the Σ3 (111)[1-10] symmetric tilt grain boundary in fluorite CoSi2, pulled along its normal at 0 K with the lateral lattice held, 30-site bicrystal 3.8 Å across at its narrowest with boundaries 15 Å apart, 450 eV cutoff, strain counted from the clean bicrystal's length by r²SCAN (remark: a lower structure of the boundary may exist; the cell has a further fault beside this boundary) => distance between the Co-Si neighbours that the load stretches most (at 0% strain) 2.40 Å, distance from the center of the largest void to the nearest nucleus at 0% strain 2.2 Å